First-principles data

Mg₂Ir₂Al [Immm]; r²SCAN; density ρ: 9.095 g cm⁻³; mean distance to the closest neighbouring atom: 2.577 Å; unit cell dimension a: 3.856 Å; b-axis lattice constant: 5.586 Å; unit-cell edge length c: 7.798 Å; ⟨d⟩ from the Ir site to its 10 NNs: 2.723 Å
InGeGaTe3 [I4mm], +2% biaxial strain in the (100) plane; PET-OMat-S (machine-learned potential) (remark: without LO-TO splitting); ω_max(Γ): 149 cm⁻¹
Ga₃BP₃Sb [Amm2]; GGA-PBEsol (remark: without LO-TO splitting); ω_max(Γ): 619 cm⁻¹
Y₂VIr₃ [R3̄m]; rVV10; electronic DOS in a window of about ±0.2 eV centered on the Fermi energy: 0.596 states/eV per atom
Ag2AsPN4 [I-4]; vdW-DF3-opt1 (remark: doubtful); direction-averaged hole mass m_h (harmonic mean): 1.465 m_0
CoGa2 [P4/mmm], -1% biaxial strain in the (110) plane; HSE; electronic DOS in a window of about ±0.2 eV centered on the Fermi energy: 0.398 states/eV per atom; Fermi-surface average of v_F: 7.008 10⁵ m/s
Al₂STeSe [Cc]; SCAN+rVV10; formation energy per atom: -0.9 eV atom⁻¹
TiTaC₂ [R3m]; GGA-PBEsol; formation energy per atom: -0.6 eV atom⁻¹
NiAu₂ [I4/mmm]; r²SCAN (remark: doubtful: the average over energy may be far from the value at the Fermi level itself, and can even change the other way); electronic DOS in a window of about ±0.2 eV centered on the Fermi energy: 0.839 states/eV per atom; Fermi-surface average of v_F: 3.574 10⁵ m/s
dehydroxylated pyrophyllite (Al₂Si₄O₁₁) [P1̄]; rVV10; minimum optical phonon frequency ω_min at the Γ point (imaginary modes negative): 72.28 cm⁻¹
Fe₆IrRh₂Au₃ [C2/m]; GGA-PBEsol; electronic DOS in a window of about ±0.4 eV centered on the Fermi energy: 0.849 states/eV per atom; spin polarization ratio near the Fermi energy: -25.92 %; G_VRH: 89.49 GPa; polycrystalline Young's modulus (Hill): 233.7 GPa; maximum phonon frequency at Γ (simulation cell): 252.1 cm⁻¹; largest on-site spin moment: 2.892 Bohr magnetons
Zr₆Ti₄AgAu [I4/mmm]; optB86b-vdW (remark: doubtful: it includes the strain energy of another functional's geometry); formation energy per atom: -0.1 eV atom⁻¹
ordered Mg₀.₅Cd₀.₅S [R3m]; PET-OMat-S+D3(BJ) (machine-learned potential); atomic volume: 24 Å3/atom
Cd₄SSe₂Te [P4̄m2]; mBEEF; atomic volume: 30 Å3/atom
Al2B6N5P3 [P3m1]; PET-OMat-S (machine-learned potential) (remark: without LO-TO splitting); ω_max(Γ): 1036 cm⁻¹
Cu₂InBTeSe₃ [P1]; HSE; atomic volume: 22 Å3/atom
K₂GeCl₆ [I4/m]; HISS; calculated energy gap: 4.0 eV
ZrRu₃Si₂ [P6/mmm]; PET-OMat-S (machine-learned potential); G_VRH: 90.57 GPa; polycrystalline Young's modulus (Hill): 236.2 GPa; C11: 294.3 GPa; C12: 127.4 GPa; C13: 158.9 GPa; C33: 341.5 GPa
ZrPtAl [P6₃/mmc]; GGA-PBEsol; incompressibility: 158 GPa
ordered Zr₀.₅Ti₀.₅Te₂ [C2/m], at 1 GPa; r2SCAN+D3(BJ); electronic DOS in a window of about ±0.2 eV centered on the Fermi energy: 0.324 states/eV per atom
MgAl₂TiO₆ [R3]; r²SCAN (remark: without LO-TO splitting); ω_max(Γ): 729 cm⁻¹
SnGe2 [P-3m1], +1% biaxial strain in the (0001) plane; HSE; atomic volume: 27 Å3/atom
Ba₄Tl₃InBi₄ [Cm]; GGA-PBEsol; minimum optical phonon frequency ω_min at the Γ point (imaginary modes negative): 33.00 cm⁻¹
In₃GaSe₂S₂ [R3m]; PET-OMat-S+D3(BJ) (machine-learned potential) (remark: without LO-TO splitting); ω_max(Γ): 285 cm⁻¹